Calculated properties

formula; space group; system; method; remark; result
amorphous WO3; -; reaction W-O + NH3 → W-NH2 + H-O of one molecule with one W-O bond, at one 1.93 Å bond picked as typical, with the attacked W bonded to 6 O, and the leaving O to 2 W at an angle of 109° to the bond; r2SCAN+rVV10; "a learned potential made the glass; its cells are open ones, with large voids"; "calculated HOMO–LUMO gap at Γ of the initial molecule-free cell 2.77 eV; calculated reactant-state energy gap of the cell at the Gamma point (molecule alongside) 2.87 eV"
AlH2(dmap) adsorbed on Ni(111); -; dmap: 1-dimethylamino-2-propoxide; rev-vdW-DF2; some starts fell apart, so it may be short-lived; "longest carbon-nitrogen bond length in the adsorbate 1.52 Å; longest aluminum-hydrogen bond length in the adsorbate 1.92 Å"
bare silicon (001) surface with a 2×1 reconstruction; -; band of the Si-C stretch of CH3 bonded to Si (one mode per cell) at the reacting site after the step SiH3CH3(g) → SiH2CH3* + H* (at the two atoms of one dimer (bare Si and bare Si)), cell covering 2.4 square nanometres; rev-vdW-DF2; "not checked against measurements; the product may have lower forms"; infrared intensity per cell for polarization perpendicular to the surface 17 km/mol
amorphous gallium zinc oxide with an atomic Ga:Zn ratio of 1:5; -; "O atom (bonded to 4 Zn; 3.10 Å from the defect) at interstitial H (charge -1; as a hydroxyl; nearest metals Zn at 2.2 Å, Zn at 2.3 Å, Zn at 2.3 Å, Zn at 2.4 Å and Zn at 2.5 Å)"; r2SCAN; "not checked against measurements; a learned potential made the glass; it may ionize in a larger cell; metals trap two of the electrons, and in HSE06 such forms are almost never as stable as charge +1; without the cell's charged background, about 0.2 eV higher per unit of positive charge; with the core hole its sign may differ"; "initial-state chemical shift of the O 1s binding energy from its mean in the defect-free film -0.32 eV; O 1s binding energy shift in the initial-state approximation, relative to the same atom without the defect -0.05 eV"
splitting of Al(CH₃)₂Cl* into Al(CH₃)Cl* and CH₃* on the aluminum-terminated (110) face of Al₃Ti already carrying 8.6 adsorbed bromine atoms per square nanometer; -; 1.4 nm² of surface per periodic cell; RPBE//rev-vdW-DF2; "the surface itself rearranges; the layer rearranges into a lower form than its reference; the layer has a lower arrangement that the search missed; counts from the reactant's rearranged layer; the top may be too high, as its layer is in a higher form than the reactant's; may include a further rebuilding of the surface; a lower path, on which other bonds change too, may exist; only an estimate, as no saddle converged; the reactant is unbound in this method, so this means little"; Ea from the adsorbed reactant 5.29 eV
zinc-blende GaP; F4̄3m; Si_Ga–V_Ga complex, charge +1, spin 3/2, about Cs symmetry, nucleus: P with 1 Si at 2.26 Å and 2 Ga at 2.40 Å, 3.87 Å from the atom with the most spin; DD-PBE0 on HSE06 geometries; the ground state is unsure; site spin magnetisation (Voronoi-cell integration) 0.267 electrons
monoclinic HfO₂; P2₁/c; Ca_Hf–Cuᵢ complex, charge +2, spin 1/2, about C1 symmetry, nucleus: O with 3 Hf at 2.12 to 2.16 Å and 1 O at 2.30 Å, 2.3 Å from the atom with the most spin; HSE06; -; "¹⁷O Fermi contact term -59.3 MHz; electron–nuclear dipolar coupling constant T for ¹⁷O (A∥ = A_iso + 2T) -69.5 MHz; nuclear quadrupole coupling constant of ¹⁷O -7.04 MHz; ηQ 0.23; site spin magnetisation (Voronoi-cell integration) 0.429 electrons; site-projected net spin of s character (PAW sphere) 0.010 electrons"
surface reaction CN* → C* + N* over the Al-terminated (100) plane of NiAl; -; -; rev-vdW-DF2; -; "C–N distance in the transition state, breaking bond 2.14 Å; imaginary frequency of the transition state (magnitude, rigid slab) 387 cm^-1; q_Bader(ads) at the TS -3.67 e; ΔE_ZPE‡ for the forward reaction -0.05 eV"